GFN1-xTB (tight binding) gives AgCuI2 (P3m1) a bulk elastic modulus of 47 GPa.